| Formula | Case | Functional | Shortest bond from adsorbate N to surface Nb [Å] | Largest change in Si-N bond length on adsorption [Å] | Largest change in C-N bond length on adsorption [Å] | Largest change in C-H bond length on adsorption [Å] |
|---|---|---|---|---|---|---|
| trimethylsilyldimethylamine adsorbed on unpassivated niobium (110) | 0.81 intact molecules per nm² | r²SCAN+rVV10 | 2.46 | 0.081 | 0.037 | 0.016 |